Computed values

Compound	Symmetry	Case	Functional	Remark	Lowest formation energy of an AB + BA antisite defect pair [eV]
SrNa₈	#139	-	r2SCAN	-	0.05
orthorhombic zinc germanium dinitride	#33	elements: metals	r2SCANh	-	2.04
Cu₂GeTeS₂	#44	-	r2SCAN	-	1.04
Ga₃Fe₂Mn	#65	-	r2SCAN	-	0.05
B2 YZn	Pm-3m	-	r2SCAN	another defect is cheaper	3.00
Al₇Mg₆	#166	-	r2SCAN	-	0.43
Bi₂Mg₂Ba	#164	-	r2SCAN	another defect is cheaper	2.89
Cr₂Hf	#227	-	r2SCAN	-	1.80
AlTb₃	#221	-	r2SCAN	-	1.52
LiMgPtAl	F-43m	-	r2SCAN	-	-0.04
BaMg4Si2	P42/mnm	elements: metals	r2SCAN	-	1.76
fluorite-type platinum dialuminide	-	-	r2SCAN	-	3.32